DFT results

Formula & Space group & Theory & Result \\
\hline
petzite (Ag3AuTe2) & - & r²SCAN + SOC & spin splitting of the valence band 4 meV; valence-band spin-splitting coefficient α 0.21 eV Å; magnitude of the conduction-band spin splitting 19 meV \\
Na2CaHgF6 & R3 & r²SCAN + SOC & spin splitting of the valence band 47 meV; magnitude of the conduction-band spin splitting 0.00 meV \\
Ga4Te3 & Pnnm & r²SCAN + SOC & spin splitting of the valence band 0.00 meV; valence-band spin-splitting coefficient α 0.00 eV Å; magnitude of the conduction-band spin splitting 0.00 meV; conduction band spin splitting parameter αc 0.00 eV Å \\
Sr3La4O9 & R3 & r²SCAN + SOC & spin splitting of the valence band 5 meV; valence-band spin-splitting coefficient α 0.10 eV Å; magnitude of the conduction-band spin splitting 0.00 meV \\
FrIBr6 & C2/m & r²SCAN + SOC & spin splitting of the valence band 0.00 meV; valence-band spin-splitting coefficient α 0.00 eV Å; magnitude of the conduction-band spin splitting 0.00 meV; conduction band spin splitting parameter αc 0.00 eV Å \\
CaHI2 & C2/m & r²SCAN + SOC & spin splitting of the valence band 0.00 meV; valence-band spin-splitting coefficient α 0.00 eV Å; magnitude of the conduction-band spin splitting 0.00 meV; conduction band spin splitting parameter αc 0.00 eV Å \\
K3In3SnS8 & R-3m & r²SCAN + SOC & spin splitting of the valence band 0.00 meV; valence-band spin-splitting coefficient α 0.00 eV Å; magnitude of the conduction-band spin splitting 0.00 meV; conduction band spin splitting parameter αc 0.00 eV Å \\
Ba3AlS4Cl & Pnma & r²SCAN + SOC & spin splitting of the valence band 0.00 meV; valence-band spin-splitting coefficient α 0.00 eV Å; magnitude of the conduction-band spin splitting 0.00 meV; conduction band spin splitting parameter αc 0.00 eV Å \\
KLuMo2O8 & Pbcn & r²SCAN + SOC & spin splitting of the valence band 0.00 meV; valence-band spin-splitting coefficient α 0.00 eV Å; magnitude of the conduction-band spin splitting 0.00 meV; conduction band spin splitting parameter αc 0.00 eV Å \\
C16H17N3O2 & P-1 & r²SCAN + SOC & spin splitting of the valence band 0.00 meV; valence-band spin-splitting coefficient α 0.00 eV Å; magnitude of the conduction-band spin splitting 0.00 meV; conduction band spin splitting parameter αc 0.00 eV Å \\
PbYInBr6 & P-31c & r²SCAN + SOC & spin splitting of the valence band 0.00 meV; valence-band spin-splitting coefficient α 0.00 eV Å; magnitude of the conduction-band spin splitting 0.00 meV; conduction band spin splitting parameter αc 0.00 eV Å \\
(BIBr2)(BI3) & Pm & r²SCAN + SOC & spin splitting of the valence band 4 meV; magnitude of the conduction-band spin splitting 12 meV; conduction band spin splitting parameter αc 0.05 eV Å \\
V2FeRuAs2 & Pm & r²SCAN + SOC & spin splitting of the valence band 0.00 meV; magnitude of the conduction-band spin splitting 0.00 meV \\
Cs2BaCd2O4 & C2/m & r²SCAN + SOC & spin splitting of the valence band 0.00 meV; valence-band spin-splitting coefficient α 0.00 eV Å; magnitude of the conduction-band spin splitting 0.00 meV; conduction band spin splitting parameter αc 0.00 eV Å \\
BaZnAlF7 & P21/c & r²SCAN + SOC & spin splitting of the valence band 0.00 meV; valence-band spin-splitting coefficient α 0.00 eV Å; magnitude of the conduction-band spin splitting 0.00 meV; conduction band spin splitting parameter αc 0.00 eV Å \\
Cs2Sr2BiP & P4mm & r²SCAN + SOC & spin splitting of the valence band 0.00 meV; magnitude of the conduction-band spin splitting 0.00 meV; conduction band spin splitting parameter αc 0.14 eV Å \\
LaF3 & P63cm & r²SCAN + SOC & spin splitting of the valence band 0.00 meV; magnitude of the conduction-band spin splitting 0.00 meV \\
K2CdHBr5 & Cmc21 & r²SCAN + SOC & spin splitting of the valence band 0.00 meV; valence-band spin-splitting coefficient α 0.08 eV Å; magnitude of the conduction-band spin splitting 0.00 meV \\
Cs3AuSi4 & Pmmn & r²SCAN + SOC & spin splitting of the valence band 0.00 meV; valence-band spin-splitting coefficient α 0.00 eV Å; magnitude of the conduction-band spin splitting 0.00 meV; conduction band spin splitting parameter αc 0.00 eV Å \\
C8H9IO2 & Cmc21 & r²SCAN + SOC & spin splitting of the valence band 14 meV; valence-band spin-splitting coefficient α 0.17 eV Å; magnitude of the conduction-band spin splitting 0.00 meV; conduction band spin splitting parameter αc 0.06 eV Å \\
C8H12N6O6 & P21/c & r²SCAN + SOC & spin splitting of the valence band 0.00 meV; valence-band spin-splitting coefficient α 0.00 eV Å; magnitude of the conduction-band spin splitting 0.00 meV; conduction band spin splitting parameter αc 0.00 eV Å \\
RbKSiS3 & C2/m & r²SCAN + SOC & spin splitting of the valence band 0.00 meV; valence-band spin-splitting coefficient α 0.00 eV Å; magnitude of the conduction-band spin splitting 0.00 meV; conduction band spin splitting parameter αc 0.00 eV Å \\
brownmillerite Sr2In2O5 & - & r²SCAN + SOC & spin splitting of the valence band 0.00 meV; magnitude of the conduction-band spin splitting 0.00 meV \\
KYZnTe3 & Cmcm & r²SCAN + SOC & spin splitting of the valence band 0.00 meV; valence-band spin-splitting coefficient α 0.00 eV Å; magnitude of the conduction-band spin splitting 0.00 meV; conduction band spin splitting parameter αc 0.00 eV Å \\
Ga2TiF8 & C2/m & r²SCAN + SOC & spin splitting of the valence band 0.00 meV; valence-band spin-splitting coefficient α 0.00 eV Å; magnitude of the conduction-band spin splitting 0.00 meV; conduction band spin splitting parameter αc 0.00 eV Å \\
CsP4H7 & P1 & r²SCAN + SOC & spin splitting of the valence band 0.00 meV; magnitude of the conduction-band spin splitting 3 meV \\
Fr2PtPo2 & Immm & r²SCAN + SOC & spin splitting of the valence band 0.00 meV; valence-band spin-splitting coefficient α 0.00 eV Å; magnitude of the conduction-band spin splitting 0.00 meV; conduction band spin splitting parameter αc 0.00 eV Å \\
Li2MgN2H2 & Pbcn & r²SCAN + SOC & spin splitting of the valence band 0.00 meV; valence-band spin-splitting coefficient α 0.00 eV Å; magnitude of the conduction-band spin splitting 0.00 meV; conduction band spin splitting parameter αc 0.00 eV Å \\
Cs2TlLuF6 & Fm-3m & r²SCAN + SOC & spin splitting of the valence band 0.00 meV; valence-band spin-splitting coefficient α 0.00 eV Å; magnitude of the conduction-band spin splitting 0.00 meV; conduction band spin splitting parameter αc 0.00 eV Å \\
Ag2ZnO4 & I41/a & r²SCAN + SOC & spin splitting of the valence band 0.00 meV; valence-band spin-splitting coefficient α 0.00 eV Å; magnitude of the conduction-band spin splitting 0.00 meV; conduction band spin splitting parameter αc 0.00 eV Å \\
P2NHF4 & P21/c & r²SCAN + SOC & spin splitting of the valence band 0.00 meV; valence-band spin-splitting coefficient α 0.00 eV Å; magnitude of the conduction-band spin splitting 0.00 meV; conduction band spin splitting parameter αc 0.00 eV Å \\
LaInTe2 & Amm2 & r²SCAN + SOC & spin splitting of the valence band 42 meV; valence-band spin-splitting coefficient α 0.78 eV Å; magnitude of the conduction-band spin splitting 0.00 meV; conduction band spin splitting parameter αc 0.42 eV Å \\